DFT results

## B_Si at the a-Ti0.50(Si,Ge)0.50/Si0.5Ge0.5 contact (sample 13, plane 2, site 1, neighbours: 1 Ge, 3 Si)
HSE06 (VASP, unrelaxed, k points: 2) results
segregation energy from the bulk: -0.27 eV
shift of the electron barrier: 0.320 eV